First-principles data

With r2SCAN+rVV10, we obtain for an F atom (bonded to Hf of the surface; accepting an H bond from O; one of 2 alike) of reacted F2 (split into 2 × F (on Hf)) on hydroxyl-covered monoclinic HfO₂(1̄11) with OH densities of 2.3 nm⁻² (terminal) and 2.3 nm⁻² (bridging) (surface concentration Γ = 0.76 nm⁻²) (remark: other products may be lower) a F–Hf(surf) bond length of 1.99 Å, a H-bond distance as acceptor, measured to the H on the donor O of 1.71 Å and a height h above the top non-H atom of the adsorbate-free slab of 0.3 Å.
Calculations on fluorine on the oxygen site next to a missing silicon atom (F_O–V_Si) in hafnon (HfSiO₄) (q = -3, point group Cs) with r2SCAN yield a minimum F-Hf bond distance at the defect site of 2.028 Å and a total magnetic moment (spin contribution) of 0 μB.
With r2SCAN+rVV10, we obtain for an F atom (bonded to Hf; one of 3 alike) of intact adsorbed HfF4 on OH-terminated amorphous Al₂O₃ (7.2 OH nm⁻²) (surface concentration Γ = 0.90 nm⁻²) (remark: one small patch, and a learned potential made the glass; the surface is metastable, as it has a lower form; a bond of the surface opens) a F-Hf bond distance of 1.92 Å and a height h above the top non-H atom of the adsorbate-free slab of 1.9 Å.
With r2SCAN+rVV10, we obtain for an F atom (bonded to Hf; accepting an H bond from O; one of 3 alike) of intact adsorbed HfF4 on (0001) surface of 4H-SiC with every top-layer Si atom terminated by a single OH (surface concentration Γ = 1.02 nm⁻²) (remark: an idealized termination) a F-Hf bond distance of 1.97 Å, a H-bond distance as acceptor, measured to the H on the donor O of 1.63 Å and a height h above the top non-H atom of the adsorbate-free slab of 1.9 Å.
With r2SCAN+rVV10, we obtain for an F atom (bonded to Hf; accepting an H bond from N; one of 2 alike) of intact adsorbed HfF4 on β-Si₃N₄ (0001) facet functionalized with NH₂ at 6.0/nm² and NH at 6.0/nm² (surface concentration Γ = 0.67 nm⁻²) a F-Hf bond distance of 1.95 Å, a H-bond distance as acceptor, measured to the H on the donor N of 2.19 Å and a height h above the top non-H atom of the adsorbate-free slab of 1.6 Å.